With r2SCAN ΔSCF on r2SCAN+rVV10 geometries, we obtain for a surface Hf atom (bonded to 6 O, and to O of the adsorbate; 1.8 Å below the adsorbate-free surface's top heavy atom) beside intact adsorbed H2O2 on hydroxyl-covered monoclinic HfO2(-111) with OH densities of 2.3 nm⁻² (terminal) and 2.3 nm⁻² (bridging) (at a coverage of 0.76/nm²) (remark: its lab check passed, but had no case like this; its calibration, in a metal, may not carry over; less sure for a transition metal in a compound) a BE(Hf 4f7/2) relative to E_vac of the surface prior to adsorption (single-line experimental calibration) of 21.44 eV.